Crystal & Space group & System & measured & Theory & Remark & Result \\
\hline
Ti$_{2}$CO$_{2}$ & I$\bar{4}$m2, #119 & N$_{C}$, site fraction 1/5 & - & PBE+D3(BJ) & - & substitution energy -2.73 eV \\
TaPtSe$_{4}$ & P$\bar{3}$m1, #164 & I$_{Se}$ (next to 3 Pt), site fraction 1/16 & - & rev-vdW-DF2 & - & substitution energy 0.65 eV \\
AuCuSn2 & P-3m1 & (11-20) surface, 8.5 Å film & - & RPBE & doubtful: it includes the strain energy of another functional's geometry & surface energy 0.67 J/m² \\
cobalt disilicide & - & (110) film, slab thickness of about 11 Å & - & WC & - & density of states within about 0.2 eV of the Fermi level 0.451 states/eV per atom \\
In$_{5}$As$_{4}$Sb & I$\bar{4}$, #82 & As$_{i}^{0}$, relative to the pure elements, supercell of 30 atoms & - & PW91 & doubtful: it includes the strain energy of another functional's geometry & formation energy 2.41 eV \\
LaAgF$_{4}$ & R$\bar{3}$m, #166 & V$_{Ag}^{0}$, supercell size: 24 atoms & - & DFT-PBEsol & doubtful & net spin moment of the cell 1 μB; largest spin moment on one atom 0.227 μB \\
MgZn5O6 & Cm & neutral O vacancy (site 6 of 6), 36-atom cell, from the pure elements & - & DFT-PBE & - & formation energy 4.13 eV \\
γ-copper(I) bromide & - & (1 1 0) facet, 4.0 Å thick film & bulk CuBr (zinc blende, F-43m): band gap = 2.91 eV (300 K) & DFT-HSE06 & - & computed band gap 2.98 eV \\